Computed values

clean Si(001)-2×1, band of the rock of SiH3 bonded to C (the higher in wavenumber of 2 such; 2 modes per cell) at the reacting site after the step SiH4(g) → SiH3* + H* (at the two atoms of one dimer (bare Si and bare C)), 2.4 nm² cell by r2SCAN+rVV10 (remark: not checked against measurements; this method's intensities are noisy on Si and Ge, and weak ones by twofold or more; the structure has an imaginary mode, so may not be a minimum; the product may have lower forms) => infrared intensity (per cell, field normal to the surface) 2.9 km/mol
amorphous SiO2 with a surface OH density of 4.1 nm⁻², band of the bend of OH bonded to Si (the highest in wavenumber of 3 such; one mode per cell) at the reacting site before the step O-H* + Si(nPr)(OMe)3 → O-Si(nPr)(OMe)2* + MeOH, 1.5 nm² cell by PBEsol (remark: not checked against measurements; one small patch, and a learned potential made the glass; rough, from few k-points) => infrared intensity (per cell, summed over both in-plane directions) 290 km/mol